DFT results

Compound  Symmetry  Case  Functional  Result
Zn3Ta2O8  C2/c  -  HSE06  static permittivity 13
monoclinic Zn₂Ge₂AsP₃  C2, No. 5  (201) surface  r2SCAN  surface energy 0.9 J/m²